Computed values

formula  symmetry  functional  maximum PM-phase persistent d-shell moment [Bohr magnetons]  largest instantaneous d-shell magnetic moment [Bohr magnetons]  quasi-particle mass in units of the bare band mass
Cr2NbWN4  P3m1  PBEsol+DMFT  0.573  2.018  1.330